Task: estimate the r2SCAN+rVV10 result for Ni2TaAl (space group Fm-3m).
Answer: heat of formation -0.47 eV atom⁻¹

Task: estimate the r2SCAN meta-GGA result for Ba4Ti3O10 (space group Fmm2).
Answer: heat of formation -3.35 eV atom⁻¹

Q: What does r2SCAN+rVV10 give for Ca₆InO₈ (space group Fm3̄m)?
A: The heat of formation is -2.87 eV atom⁻¹.

Q: What does r2SCAN meta-GGA give for AgOF (space group P21/c)?
A: The heat of formation is -0.57 eV atom⁻¹.

Task: estimate the r2SCAN meta-GGA result for Ti₄O₃N (space group Pm3̄m).
Answer: heat of formation -2.40 eV atom⁻¹

Task: estimate the r2SCAN meta-GGA result for Y4Zr3O12 (space group P-1).
Answer: heat of formation -3.84 eV atom⁻¹

Task: estimate the r2SCAN meta-GGA result for Ca₂Pt₆As₃ (space group P6̄2m).
Answer: heat of formation -0.76 eV atom⁻¹

Q: What does r2SCAN+rVV10 give for AgAlTe2 (space group I-42d)?
A: The heat of formation is -0.40 eV atom⁻¹.

Task: estimate the HSE06 hybrid DFT result for lithium calcium germanate (space group I4̄2m).
Answer: heat of formation -2.32 eV atom⁻¹

Q: What does r2SCAN meta-GGA give for Ca₃(BO₃)P (space group P6₃/mmc)?
A: The heat of formation is -2.60 eV atom⁻¹.

Q: What does rev-vdW-DF2 give for ThAsS (space group P4/nmm)?
A: The heat of formation is -1.64 eV atom⁻¹.

Task: estimate the rev-vdW-DF2 result for Ho2CCl2 (space group R-3m).
Answer: heat of formation -1.71 eV atom⁻¹

Q: What does r2SCAN meta-GGA give for Nb₄GeC₂ (space group Cmcm)?
A: The heat of formation is -0.61 eV atom⁻¹.

Q: What does HSE06+D3 give for AgHg₂InTe₄ (space group I4̄2m)?
A: The heat of formation is -0.25 eV atom⁻¹.

Task: estimate the r2SCAN meta-GGA result for cadmium tellurate (space group Pbcn).
Answer: heat of formation -1.21 eV atom⁻¹

Task: estimate the DFT-LDA result for TiWCu (space group P4/nmm).
Answer: heat of formation -0.14 eV atom⁻¹